Calculated properties

zinc-blende ZnS(110) with a monolayer of H₂S (one per top-layer Zn) that is one-third dissociated to SH and H, S atom (in C2H6S; bonded to H and C, and to Zn of the surface; donating an H bond to S) of reacted EtSH (bonded to the surface, from which H2S came loose), adsorbed at an areal density of 0.82/nm² / HSE06 ΔSCF on r²SCAN+rVV10 geometries (remark: not checked against measurements; the surface is metastable, as it has a lower form; other products may be lower) / S 2p3/2 CLS (ref. S bonded to H and C in EtSH gas): -0.84 eV